Computed values

| formula | case | functional | remark | Rice-Wang change in cleavage work per impurity atom (negative when embrittling), impurity at its minimum-energy site on either cleaved surface [eV] | solute-induced change in work of separation, with the solute at its most stable site on either fracture surface [J/m2] |
|---|---|---|---|---|---|
| Ru at the Σ5 (210)[001] symmetric tilt grain boundary in bcc Mo | one solute atom per 0.89 nm² | DFT (r2SCAN) | only its sign was checked against measurements; the fracture surfaces are metastable | -0.06 | -0.01 |
| P solute at the Σ9(221)[1-10] STGB in fcc Cu | solute concentration at the boundary of 1 atom/0.77 nm² | DFT (r2SCAN) | only its sign was checked against measurements | -0.75 | -0.16 |